{"formula": "YAl₃PN₃", "sg": "Cm", "xc": "DFT (PBE)", "mean distance from N to its 2 nearest neighbours [Å]": 1.912, "mean distance from P to its 2 nearest neighbours [Å]": 2.341}
{"formula": "YAl₃N₄", "sg": "Cm", "xc": "DFT (PBE)", "mean distance from N to its 2 nearest neighbours [Å]": 1.942}